Calculated properties

Q: What does PBEsol give for Pd diffusion along the Σ5 (210)[001] symmetric tilt grain boundary in fcc Rh (remark: the same calculation in r2SCAN missed its lab check)?
A: The energy change on segregation from the lowest-energy site in bulk Rh (negative if energetically favourable) is -0.40 eV.

Q: What does r2SCAN give for N diffusion along the coincidence interface of Rh(111) with N-terminated wurtzite AlN(000-1) (matched at 4:3 surface cells, rotated by 30°, AlN strained by -0.1% and -0.1%) (remark: this method missed its lab check; an idealized interface)?
A: The energy change on segregation from the lowest-energy site in bulk Rh (negative if energetically favourable) is -0.63 eV.